Simulation summary

We ran B2GP-PLYP-D3(BJ)//ωB97X-D3(BJ) on the gas-phase ion-pair formation e⁻ + Rh(NMe2) → Rh⁻ + NMe2⁺ (rearranged) + e⁻ (remark: not checked against measurements; an atom's spin-orbit lowering may be too small) and found that its thermochemical threshold at 0 K is 6.96 eV.
We ran B2GP-PLYP-D3(BJ)//ωB97X-D3(BJ) on the gas-phase dissociative ionization e⁻ + MoO2H(iPr-amd) → Mo(O)H(iPr-amd) + O⁺ + 2 e⁻ (iPr-amd: N,N'-diisopropylacetamidinato) (remark: not checked against measurements; a ground state's spin is unsure) and found that its thermochemical threshold at 0 K is 20.31 eV.
When the gas-phase dissociative electron attachment e⁻ + InBr3(OMe2) → InBr2(OMe2) + Br⁻ is calculated with CCSD(T)//ωB97X-D3(BJ) (remark: not checked against measurements), the thermochemical threshold at 0 K is 0.18 eV.
When the gas-phase dissociative ionization e⁻ + Co(CO)2(NO)(NCMe) → Co(CO)2(NCMe)⁺ (rearranged) + NO + 2 e⁻ (NCMe: acetonitrile) is calculated with r2SCAN-D4//ωB97X-D3(BJ) (remark: not checked against measurements), the thermochemical threshold at 0 K is 8.70 eV.
We ran r2SCAN-D4//ωB97X-D3(BJ) on the gas-phase dissociative electron attachment e⁻ + YCl2(OSiMe3) → YCl2⁻ + OSiMe3 (remark: not checked against measurements) and found that its thermochemical threshold at 0 K is 4.45 eV.
When the gas-phase dissociative ionization e⁻ + Ti(OMe)4(AsH3) → Ti(OMe)3(AsH3) + OCH3⁺ (rearranged) + 2 e⁻ is calculated with B2GP-PLYP-D3(BJ)//ωB97X-D3(BJ) (remark: not checked against measurements), the thermochemical threshold at 0 K is 11.41 eV.
We ran r2SCAN-D4//ωB97X-D3(BJ) on the gas-phase ion-pair formation e⁻ + ScCp2(SiH3) → ScCp2⁺ + SiH3⁻ + e⁻ (remark: not checked against measurements) and found that its thermochemical threshold at 0 K is 6.24 eV.
We ran PBE0-D3(BJ)//ωB97X-D3(BJ) on the gas-phase dissociative ionization e⁻ + Ti(NMe2)2 → Ti(NMe2) + NMe2⁺ (rearranged) + 2 e⁻ (remark: not checked against measurements; a ground state's spin is unsure) and found that its thermochemical threshold at 0 K is 9.32 eV.
We ran CCSD(T)//ωB97X-D3(BJ) on the gas-phase dissociative electron attachment e⁻ + Hf(NMe2)(OH)3 → Hf(OH)3 + NMe2⁻ (remark: not checked against measurements) and found that its thermochemical threshold at 0 K is 3.48 eV.
We ran CCSD(T)//ωB97X-D3(BJ) on the gas-phase dissociative electron attachment e⁻ + SnMe(OMe)2 → Sn(OMe)2 + CH3⁻ (remark: not checked against measurements) and found that its thermochemical threshold at 0 K is 0.68 eV.
We ran CCSD(T)//ωB97X-D3(BJ) on the gas-phase dissociative ionization e⁻ + Ni(EtCp)H → NiH + EtCp⁺ + 2 e⁻ (remark: not checked against measurements; a ground state's spin is unsure) and found that its thermochemical threshold at 0 K is 11.16 eV.
When the gas-phase dissociative ionization e⁻ + MnCp(CO)(N2) → Mn(CO)(N2) + Cp⁺ + 2 e⁻ is calculated with PBE0-D3(BJ)//ωB97X-D3(BJ) (remark: not checked against measurements; a ground state's spin is unsure), the thermochemical threshold at 0 K is 11.46 eV.